Simulation summary

Compound, Symmetry, Case, Theory, Result
rhombohedral AlRu₄Ta₃, No. 166, "(112̄0) face, 10.9 Å thick film", r²SCAN+rVV10, vacuum work function 4.78 eV
trigonal Ba₃Hf₂O₉Zr, No. 164, "Bi_Hf defect, 1 out of 6", BEEF-vdW, total spin moment per cell 0.999 μB; highest spin magnetic moment among all atomic sites 0.215 μB